Computed values

formula, space group, system, theory, remark, isotropic ¹⁷⁷Hf hyperfine coupling a [MHz], axial ¹⁷⁷Hf hyperfine coupling b (A∥ = a + 2b) [MHz]
monoclinic HfO2, -, "Ba incorporated on the Hf sublattice, charge -1, spin 1/2, about C1 symmetry, nucleus: Hf with 7 O at 2.00 to 2.75 Å, 2.75 Å from the atom with the most spin", r2SCAN on HSE06 geometries, this charge is never the stable one; the isotropic part lacks core polarization, -14.5, 0.29
HfZrO4, Pc, "La incorporated on the Hf sublattice adjacent to Y incorporated on the Hf sublattice, polar orthorhombic phase, Hf and Zr in alternate (001) planes, charge -1, spin 1/2, about C1 symmetry, nucleus: Hf with 7 O at 2.05 to 2.19 Å, 3.12 Å from the atom with the most spin", DD-PBE0 on HSE06 geometries, this charge is never the stable one; the isotropic part lacks core polarization, -7.62, -0.26
HfSiO4, I41/amd, "Ti incorporated on the Hf sublattice, charge +1, spin 1/2, about C1 symmetry, nucleus: Hf with 8 O at 2.06 to 2.32 Å, 2.13 Å from the atom with the most spin", PBEsol on HSE06 geometries, the isotropic part lacks core polarization, -11.2, -0.38